Task: estimate the r²SCAN ΔSCF on HSE06 geometries result for a Hf atom (bonded to 5 O at 2.02 to 2.46 Å and 1 Hf at 3.43 Å; 1.7 Å from the defect's centre; 4.4 Å into the amorphous HfO2 from the interface) at an O vacancy (charge 0; 3.1 Å into the amorphous HfO2 from the interface) in a stack of amorphous HfO2 on an amorphous Al2O3 substrate (remark: atoms' shifts narrowly missed their lab check; one small model of the interface; the frozen core made Hf's shifts 21% too large in test molecules).
Answer: Hf 4f BE shift (reference: mean peak position inside the amorphous HfO2, defect absent) -0.50 eV

Q: What does r2SCAN give for an In atom (neighbours O at 2.15, 2.16, 2.25, 2.34 and 2.42 Å; H at 1.79 Å; nearest metal Zn at 3.06 Å; 1.79 Å from the defect) at an O vacancy holding one H (charge -1; as H on metal; the missing O was bonded to 1 In, 1 Ga and 1 Zn; nearest metals In at 1.8 Å, Zn at 1.9 Å, Ga at 2.1 Å, In at 2.7 Å and In at 3.5 Å) in a-InGaZnO4 (remark: not checked against measurements; a learned potential made the glass; it may ionize in a larger cell; metals trap two of the electrons, and in HSE06 such forms are almost never as stable as charge +1; without the cell's charged background, about 0.2 eV higher per unit of positive charge; with the core hole its sign may differ)?
A: The initial-state In 1s core-level shift (CLS) from the mean In binding energy in the defect-free film is -0.04 eV and the initial-state ΔBE(In 1s) vs. the same atom without the defect is -0.44 eV.